compound	space group	system	theory	remark	result
Ag2Cu4Al	R3m	(11-20) surface, 4.1 Å film	DFT (PBEsol)	-	density of states within about 0.2 eV of the Fermi level 0.397 states/eV per atom
Y4PdCu2Zn	-	(11-20) film, about 7 Å thick ({110} on the underlying cubic axes)	hybrid DFT (HSE06)	-	density of states within about 0.2 eV of the Fermi level 0.683 states/eV per atom
InPt4	-	(100)-cut slab, slab thickness ca. 9 Å, Miller indices {310} in the underlying cubic lattice, Ni substitution at the outermost Pt positions	optB86b-vdW	-	density of states within about 0.2 eV of the Fermi level 1.026 states/eV per atom; spin polarisation near the Fermi level -17.71 %; largest spin moment on one atom 0.497 μB
tetragonal PdCoV2 (110) surface	P4/mmm	5.5 Å thin film	MS-PBEl	-	density of states within about 0.2 eV of the Fermi level 1.046 states/eV per atom
Pd2AgSn2	P-3m1	(10-10) surface, 3.9 Å film	DFT (PBEsol)	-	density of states within about 0.2 eV of the Fermi level 0.545 states/eV per atom
orthorhombic Zn3Au2	Fdd2	-	r2SCAN+D4	-	density of states within about 0.2 eV of the Fermi level 0.237 states/eV per atom
Nb5Pd4As4	-	(110) film, about 7 Å thick	hybrid DFT (HSE06)	-	density of states within about 0.2 eV of the Fermi level 0.326 states/eV per atom
Zr2IrZn	P21/m	(001) surface, 12.2 Å film	DFT (PBEsol)	-	density of states within about 0.2 eV of the Fermi level 0.828 states/eV per atom
monoclinic CuRbTe3 (001) surface	C2/c	15.4 Å thin film	DFT (LDA)	-	density of states within about 0.2 eV of the Fermi level 0.406 states/eV per atom
tetragonal Pt2YCa (110) surface	P4/mmm	7.3 Å thin film	vdW-DF-C09	doubtful	density of states within about 0.2 eV of the Fermi level 0.565 states/eV per atom
AuAl2 (purple gold)	-	(311)-cut slab, ~13 Å thick	mBEEF	-	density of states within about 0.2 eV of the Fermi level 0.426 states/eV per atom
tetragonal AuNbZr2 (110) surface	P4/mmm	7.3 Å thin film	r2SCAN+SOC	-	density of states within about 0.2 eV of the Fermi level 1.209 states/eV per atom